Calculated properties

When yttrium substituting for zirconium complexed with tantalum substituting for hafnium in hafnium zirconate [Pc] (polar orthorhombic phase, Hf and Zr in alternate (001) planes, charge 0, atom: Ta with 7 O at 1.93 to 2.26 Å, part of the defect) is calculated with PBEsol ΔSCF on r2SCAN geometries (remark: such values missed their lab check, which had only other elements; the frozen core may make Ta's shifts 10 to 20% too large), the core-level Ta 4f binding-energy shift (relative to Ta on Hf's site at charge +1) is -0.22 eV. When zirconium substituting for hafnium complexed with tantalum substituting for hafnium in monoclinic hafnium(IV) oxide (charge +1, atom: Ta with 7 O at 1.94 to 2.21 Å, part of the defect) is calculated with PBEsol ΔSCF on r2SCAN geometries (remark: such values missed their lab check, which had only other elements; the frozen core may make Ta's shifts 10 to 20% too large), the core-level Ta 4f binding-energy shift (relative to Ta on Hf's site at charge +1) is -0.02 eV. When tantalum substituting for zirconium complexed with magnesium substituting for zirconium in monoclinic zirconium(IV) oxide [P21/c] (charge -1, atom: Ta with 7 O at 1.95 to 2.26 Å, part of the defect) is calculated with r2SCAN ΔSCF (remark: such values missed their lab check, which had only other elements; the frozen core may make Ta's shifts 10 to 20% too large), the core-level Ta 4f binding-energy shift (relative to Ta on Zr's site at charge +1) is -0.50 eV, the initial-state part of the Ta 4f shift (relative to Ta on Zr's site at charge +1) is -0.51 eV and the final-state (screening) part of the Ta 4f shift (relative to Ta on Zr's site at charge +1) is 0.01 eV.